[r²SCAN+SOC] rhombohedral B6C (No. 166): density of states within about 0.4 eV of the Fermi energy = 0.148 states/eV per atom
[HISS] monoclinic AlAsGa3N3 (No. 8), Zn dopant on an Al site (site 1 of 2), site fraction 1/4: density of states within about 0.4 eV of the Fermi energy = 0.040 states/eV per atom
[PBEsol] HfTi3P2 (I4mm), neutral P vacancy (next to 1 Hf and 8 Ti), 30-atom cell: density of states within about 0.4 eV of the Fermi energy = 0.692 states/eV per atom
[PBEsol] rhombohedral AgCuNiSn (No. 166): density of states within about 0.4 eV of the Fermi energy = 0.419 states/eV per atom
[r2SCAN] orthorhombic Co2GeNSr (No. 63), neutral Co-on-Ge antisite, simulation box of 30 atoms (remark: doubtful: the cells may be in different spin or electronic states, so their differences needn't come from the stated change): density of states within about 0.4 eV of the Fermi energy = 0.451 states/eV per atom, spin polarisation near the Fermi level = 7.57 %, net spin magnetisation per cell = 3.135 μB, largest single-site spin moment (m_max) = 2.129 μB
[LDA] trigonal S7Se3Sn4Ta (No. 156), Ga dopant on a Sn site (site 3 of 4), site fraction 1/12: density of states within about 0.4 eV of the Fermi energy = 0.229 states/eV per atom
[r2SCAN] HfRh3Ge2 (P63/mmc), neutral Rh vacancy (14-fold site), 36-atom cell: density of states within about 0.4 eV of the Fermi energy = 0.380 states/eV per atom
[PBEsol] monoclinic NiPt2Y3 (No. 11): density of states within about 0.4 eV of the Fermi energy = 0.641 states/eV per atom
[r2SCAN] tetragonal AgB4Cu8Pd23 (No. 99): density of states within about 0.4 eV of the Fermi energy = 0.475 states/eV per atom
[r2SCAN] paramelaconite (Cu4O3), As dopant on an O site (site 1 of 2), site fraction 1/12: density of states within about 0.4 eV of the Fermi energy = 0.236 states/eV per atom, spin polarisation near the Fermi level = -31.13 %, net spin magnetisation per cell = 3.008 μB, largest single-site spin moment (m_max) = 0.549 μB
[PBEsol] trigonal C2Hf5N4V (No. 156), neutral N-on-C antisite (next to 3 Hf and 3 V), simulation box of 48 atoms (remark: doubtful: the cells may differ in a second way, such as a distortion that only some of them made, so their differences needn't come from the stated change): density of states within about 0.4 eV of the Fermi energy = 0.305 states/eV per atom
[SOGGA11] MoSi2-type Au2Al (I4/mmm), Zn substituting for Al, 1 in 16: density of states within about 0.4 eV of the Fermi energy = 0.256 states/eV per atom
[HSE12s] TaAu2 (Cmmm): density of states within about 0.4 eV of the Fermi energy = 0.259 states/eV per atom
[HSE06] TaWSSe3 (P3m1), neutral W vacancy (next to 6 Se), 36-atom cell: density of states within about 0.4 eV of the Fermi energy = 0.465 states/eV per atom
[r2SCAN] TaRuB (Pmma), Hf substituting for Ta (11-fold site), 1 in 12 (remark: doubtful: the cells may differ in a second way, such as a distortion that only some of them made, so their differences needn't come from the stated change): density of states within about 0.4 eV of the Fermi energy = 0.441 states/eV per atom
[optB88-vdW] tetragonal Ge2SiSr5 (No. 140), neutral N in an interstitial position, simulation box of 32 atoms: density of states within about 0.4 eV of the Fermi energy = 0.630 states/eV per atom